Calculations on the band of the rock of SiH2 bonded to Cl and Ge (one mode per cell) at the reacting site after the step SiH2Cl2(g) → SiH2Cl* + Cl* (at two bonded surface atoms (bare Ge and bare Ge)) on H/Si(110) (H-capped everywhere but the reacting site) (supercell cross-section 1.3 nm²) with r2SCAN+rVV10 (remark: the product may have lower forms) yield a harmonic wavenumber of 488 cm-1 and a harmonic wavenumber with D in place of H of 372 cm-1. With r²SCAN, we obtain for a complex of an interstitial hydrogen atom and a scandium atom occupying an aluminum lattice site (Hᵢ–Sc_Al) in aluminum nitride AlN (charge -1, Cs symmetry, local vibrational mode: the 3rd highest of 3) a harmonic wavenumber of 1298 cm-1 and a harmonic wavenumber (D in place of the defect's H) of 956 cm-1.